GdGaO3 (R-3c) by r²SCAN -> Néel temperature 5.6 K, mean-field estimate of the ordering temperature 7.6 K, ΘCW -6.5 K, spin-wave bandwidth 0.60 meV, spin-wave velocity along the fastest direction 0.21 km/s, minimum spin-wave velocity 0.15 km/s